{"formula": "diamond cubic Si", "sg": "Fd-3m", "case": "As on Si's site next to Pt on Si's site, charge 0, spin 1/2, about Cs symmetry, nucleus: Si with 4 Si at 2.35 to 2.36 Å, 5.95 Å from the atom with the most spin, mean of 2 alike", "xc": "DD-PBE0 on HSE06 geometries", "local spin population from Voronoi analysis [electrons]": 0.035}